| formula | case | functional | remark | result |
|---|---|---|---|---|
| indium in place of an titanium atom in amorphous Ti₄₇N₃₃O₂₀ | mean over sites | RPBE on r²SCAN geometries | not checked against measurements; a learned potential made the glass; only 2 sites gave a value; sites were chosen for an easy hop of the host's atom | binding energy of the solute–V_Ti pair at neighbouring sites (positive = bound) 0.26 eV; ΔE‡ for the hop into a neighboring Ti vacancy 0.24 eV; activation energy of the vacancy hop relative to that of Ti itself (difference in barriers minus vacancy binding) -0.98 eV |
| platinum in place of an titanium atom in amorphous TiSi | mean over sites | RPBE on r²SCAN geometries | not checked against measurements; a learned potential made the glass; some hops differ from the host atom's; sites were chosen for an easy hop of the host's atom | binding energy of the solute–V_Ti pair at neighbouring sites (positive = bound) 0.07 eV; activation energy of the vacancy hop relative to that of Ti itself (difference in barriers minus vacancy binding) -0.34 eV |
| bismuth in place of an titanium atom in amorphous Ti₃₅Al₁₅N₅₀ | mean over sites | PBEsol on r²SCAN geometries | not checked against measurements; a learned potential made the glass; some hops don't start from their lowest state; some hops differ from the host atom's; only 1 site gave a value; sites were chosen for an easy hop of the host's atom | binding energy of the solute–V_Ti pair at neighbouring sites (positive = bound) 0.62 eV; activation energy of the vacancy hop relative to that of Ti itself (difference in barriers minus vacancy binding) -1.24 eV |
| P on Ti's site in amorphous Ti35Al15N50 | mean over sites | PBEsol on r²SCAN geometries | not checked against measurements; a learned potential made the glass; some hops don't start from their lowest state; some hops differ from the host atom's; only 2 sites gave a value; sites were chosen for an easy hop of the host's atom | binding energy of the solute–V_Ti pair at neighbouring sites (positive = bound) 0.15 eV; activation energy of the vacancy hop relative to that of Ti itself (difference in barriers minus vacancy binding) -0.41 eV |
| Rh on Ti's site in amorphous Ti47N33O20 | mean over sites | DFT-r2SCAN | not checked against measurements; a learned potential made the glass; some hops don't start from their lowest state; sites were chosen for an easy hop of the host's atom | binding energy of the solute–V_Ti pair at neighbouring sites (positive = bound) -0.26 eV; activation energy of the vacancy hop relative to that of Ti itself (difference in barriers minus vacancy binding) -0.21 eV |
| Hf on Ti's site in amorphous Ti38B25N37 | mean over sites | RPBE on r²SCAN geometries | not checked against measurements; a learned potential made the glass; sites were chosen for an easy hop of the host's atom | binding energy of the solute–V_Ti pair at neighbouring sites (positive = bound) 0.31 eV; ΔE‡ for the hop into a neighboring Ti vacancy 1.06 eV; activation energy of the vacancy hop relative to that of Ti itself (difference in barriers minus vacancy binding) -0.41 eV |
| boron in place of an titanium atom in amorphous Ti₄₂Si₈N₅₀ | mean over sites | RPBE on r²SCAN geometries | not checked against measurements; a learned potential made the glass; some hops differ from the host atom's; only 2 sites gave a value; sites were chosen for an easy hop of the host's atom | binding energy of the solute–V_Ti pair at neighbouring sites (positive = bound) 0.22 eV; activation energy of the vacancy hop relative to that of Ti itself (difference in barriers minus vacancy binding) -0.66 eV |
| antimony in place of an titanium atom in amorphous Ti₄₇N₃₃O₂₀ | mean over sites | PBEsol on r²SCAN geometries | not checked against measurements; a learned potential made the glass; some hops differ from the host atom's; only 2 sites gave a value; sites were chosen for an easy hop of the host's atom | binding energy of the solute–V_Ti pair at neighbouring sites (positive = bound) 0.91 eV |
| gold in place of an titanium atom in amorphous Ti₃₅Al₁₅N₅₀ | mean over sites | PBEsol on r²SCAN geometries | not checked against measurements; a learned potential made the glass; some hops differ from the host atom's; only 1 site gave a value; sites were chosen for an easy hop of the host's atom | binding energy of the solute–V_Ti pair at neighbouring sites (positive = bound) -0.11 eV; activation energy of the vacancy hop relative to that of Ti itself (difference in barriers minus vacancy binding) -0.11 eV |